Computed values

## Li2BiSbO6 (P4/m)
r2SCAN meta-GGA results
computed smallest direct gap: 1.210 eV

## ordered Hg0.5Zn0.5Se (P3m1)
HSE06 hybrid DFT results
computed smallest direct gap: 0.761 eV